PBEsol predicts that Cs4Ca2Te3S (space group Cm) (+3% shear strain between [001] and [010]) has a lowest zone-centre optic mode frequency (negative when imaginary) of 23.42 cm^-1, an orientationally averaged electronic relative permittivity εr,∞ of 3.993 and a directionally averaged long-wavelength refractive index of 1.998.
PET-OMat-S (machine-learned potential) predicts that Ti₅MoN₆ (space group P6̄2m) has a lowest zone-centre optic mode frequency (negative when imaginary) of 247.9 cm^-1.
HSEsol predicts that Co₃AgC (space group Pm3̄m) (remark: doubtful) has a lowest zone-centre optic mode frequency (negative when imaginary) of 150.0 cm^-1.
PET-OMAD-S+D3(BJ) (machine-learned potential) gives ordered CdSe₀.₆Te₀.₄ (space group Imm2) (ε_biax = +1.6% in the (010) plane, all other strains zero) a lowest zone-centre optic mode frequency (negative when imaginary) of 27.71 cm^-1.
HISS gives iron disilicide (space group P4/mmm) (ε_biax = -2.4% in the (001) plane, all other strains zero) a lowest zone-centre optic mode frequency (negative when imaginary) of 256.2 cm^-1.
rVV10 predicts that SnBr₂I₂ (space group C2/c) (external pressure of 1.5 GPa) has a lowest zone-centre optic mode frequency (negative when imaginary) of 25.81 cm^-1.
r²SCAN gives zinc silicon nitride (space group I4̄2d) (+2% (110) biaxial strain) a lowest zone-centre optic mode frequency (negative when imaginary) of 175.5 cm^-1.
HSE06 gives Zr₂RuSi₂ (space group Immm) (uniaxial strain ∥ [001]: -0.5%) a lowest zone-centre optic mode frequency (negative when imaginary) of 152.8 cm^-1.
SevenNet-l3i5 (machine-learned potential) gives Ba2Cd4P2SbAs (space group I4mm) a lowest zone-centre optic mode frequency (negative when imaginary) of 24.72 cm^-1.
PET-MAD-S 1.6 (machine-learned potential) predicts that AuCNS (space group R3m) has a lowest zone-centre optic mode frequency (negative when imaginary) of -63.84 cm^-1.
LDA gives iron monosilicide (space group Pm3̄m) (+2% (110) biaxial strain) a lowest zone-centre optic mode frequency (negative when imaginary) of 267.1 cm^-1.
r²SCAN predicts that CsNaOsO₄ (space group I4̄) (-1% (100) biaxial strain) has a lowest zone-centre optic mode frequency (negative when imaginary) of 72.15 cm^-1, an orientationally averaged electronic relative permittivity εr,∞ of 2.470 and a directionally averaged long-wavelength refractive index of 1.572.
PBEsol predicts that Rh₃Zn₂Sb (space group P3̄m1) (uniaxial strain ∥ [112̄0]: +2%) has a lowest zone-centre optic mode frequency (negative when imaginary) of 98.48 cm^-1.
PBEsol gives In₂GaAlTe₄ (space group C2) a lowest zone-centre optic mode frequency (negative when imaginary) of 23.52 cm^-1.
rVV10 gives Ti₂V₃S₄Se₆ (space group P3m1) a lowest zone-centre optic mode frequency (negative when imaginary) of 17.49 cm^-1.
PET-OMat-S (machine-learned potential) predicts that CdInBiTe (space group R3m) has a lowest zone-centre optic mode frequency (negative when imaginary) of 25.36 cm^-1.
r²SCAN gives Ba₂Bi₂O₂S₃ (space group C2/m) (-2.25% (100) biaxial strain) a lowest zone-centre optic mode frequency (negative when imaginary) of 47.39 cm^-1, an orientationally averaged electronic relative permittivity εr,∞ of 6.924 and a directionally averaged long-wavelength refractive index of 2.631.
r²SCAN predicts that SrLuAgSe₃ (space group Cmcm) has a lowest zone-centre optic mode frequency (negative when imaginary) of 37.64 cm^-1, an orientationally averaged electronic relative permittivity εr,∞ of 6.609 and a directionally averaged long-wavelength refractive index of 2.571.
r²SCAN gives FePtP (space group P4/nmm) a lowest zone-centre optic mode frequency (negative when imaginary) of 12.68 cm^-1.
r²SCAN predicts that InGa₃AlP₅ (space group R3m) has a lowest zone-centre optic mode frequency (negative when imaginary) of 50.28 cm^-1.
PBEsol gives Ni₂AuZn (space group Cmmm) a lowest zone-centre optic mode frequency (negative when imaginary) of 60.36 cm^-1.
PBEsol predicts that ScAg₃As₂O₈ (space group C2/m) has a lowest zone-centre optic mode frequency (negative when imaginary) of -26.49 cm^-1.
PBEsol gives Pb₂SnSTe₂ (space group P3m1) a lowest zone-centre optic mode frequency (negative when imaginary) of 32.06 cm^-1.
PET-OMAD-S (machine-learned potential) gives Zr₆WPt (space group I4/mmm) (external pressure of 3 GPa) a lowest zone-centre optic mode frequency (negative when imaginary) of 97.55 cm^-1.